Calculated properties

Compound, Symmetry, Case, Method, Remark, Surface energy σ [J/m2]
merenskyite (palladium ditelluride), -, "(10-10) surface, 17.5 Å film", SevenNet-0 (machine-learned potential), -, 0.17
BiSbSe3, Pnma, "(100) surface, 11.6 Å film", DFT-PBEsol, -, 0.13
ZrWSi, Ima2, "(010) surface, 9.4 Å film", MACE-MPA-0 (machine-learned potential), -, 2.60
ScInO3, R3c, "(11-20) surface, 10.8 Å film", vdW-DF, doubtful: it includes the strain energy of another functional's geometry, 1.38
NbMo, Cmmm, "(010) surface, 4.5 Å film", PET-OMAD-S (machine-learned potential), -, 2.50
Nb3CN2, Immm, "(010) surface, 8.8 Å film", PET-OMat-S (machine-learned potential), -, 1.08
antifluorite disodium telluride, -, "(111) surface, 4.1 Å film", MACE-MPA-0 (machine-learned potential), -, 0.22
SnGe, Fmmm, "(100) surface, 5.5 Å film", r²SCAN+SOC, doubtful: it includes the strain energy of another functional's geometry, 0.46
BaSn3, P6_3/mmc, "(0001) surface, 10.8 Å film", PBE+D3(BJ), -, 0.49
Sr3P4, Fdd2, "(010) surface, 12.9 Å film", DFT-PBEsol, -, 0.60
zinc-blende ZnS, F-43m, "(110) surface, 11.4 Å film", DFT-PBE, doubtful: it includes the strain energy of another functional's geometry, 0.41
MgZn3O4, Amm2, "(010) surface, 4.0 Å film", PBE+D3, doubtful: it includes the strain energy of another functional's geometry, 2.87